Computed values

double hexagonal close-packed lanthanum / DFT-LDA / N(E) within ~0.2 eV of E_F 1.558 states/eV per atom
L12 Ni3Ge (space group Pm-3m) / WC (remark: doubtful) / N(E) within ~0.2 eV of E_F 0.498 states/eV per atom
B2 CoFe (space group Pm-3m) / SCAN / N(E) within ~0.2 eV of E_F 0.352 states/eV per atom / mean carrier speed at the Fermi energy 6.018 10⁵ m/s / degree of spin polarisation around E_F -18.28 % / largest on-site spin moment 3.060 μB [experiment: ordered moment 2.8 μB (for Fe, ordered alloy, approximate, neutron diffraction and magnetization)]
WReSTe3 (space group P3m1) / DFT-LDA / N(E) within ~0.2 eV of E_F 0.487 states/eV per atom